Calculated properties

Q: What does PBEsol give for hexagonal Al₃Cu₂Tb (P6/mmm, #191)?
A: The DOS within ~0.2 eV of EF is 1.528 states/eV per atom, the spin polarization ratio near the Fermi energy is -83.62 % and the highest spin moment of any atom is 5.854 μB.

Task: estimate the LDA result for tetragonal Pd₂Ta₅ (I4/mmm, #139) (ε_biax = +2.4% in the (001) plane, all other strains zero).
Answer: DOS within ~0.2 eV of EF 0.894 states/eV per atom